DFT results

1. BiPSc₂ in P6₃/mmc, hexagonal, biaxial ε∥ = +0.5%, (11-20) plane: HSE calculated band gap 0.0 eV
2. Cd₂Hg₂S₂SeTe in Pm, monoclinic: r²SCAN (remark: doubtful: the gap is so narrow that the bands may be crossed or inverted) calculated band gap 0.1 eV